Simulation summary

An added F atom (bonded to 1 Si at 1.60 Å; 0.9 Å into the amorphous SiO2 from the Si0.5Ge0.5/SiO2 interface at the channel's lower face) at a Si dangling bond (backed by one Ge, one O and one Si) with added F (charge 0; 0.2 Å into the amorphous SiO2 from the Si0.5Ge0.5/SiO2 interface at the channel's lower face) in a stack of HfO₂/SiO₂ on Si₀.₅Ge₀.₅(001) pseudomorphically strained to Si was studied in HSE06 ΔSCF (remark: atoms' shifts narrowly missed their lab check; one small model of the interface; the alloy is an ordered stand-in), where its F 1s BE referenced to the Si₀.₅Ge₀.₅ VBM (calibrated to a single experimental peak) equals 685.85 eV.